compound & symmetry & case & method & result \\
\hline
Ga$_3$Mn$_2$Ti & - & (100)-cut slab, ~8 Å slab cut parallel to {110} of the tetragonal parent structure, with Al occupying the outermost Ga sites & PBEsol & E$_{vac}$ − E$_F$ 4.41 eV \\
Ba2AuCu & Pmc21 & Zn substituting for Au, 1 in 8 & r2SCAN & DOS near E$_F$ (about ±0.4 eV) 0.668 states/eV per atom \\